DFT results

- NaLiPdP2 (Cmcm, #63): r2SCAN+rVV10 formation energy -0.57 eV/atom
- KBCH6 (R3m, #160): r²SCAN formation energy -0.34 eV/atom
- RbCaSb (P4/nmm, #129): r²SCAN formation energy -1.00 eV/atom
- BeAlF5 (Cmc2_1, #36): r2SCAN+rVV10 formation energy -3.73 eV/atom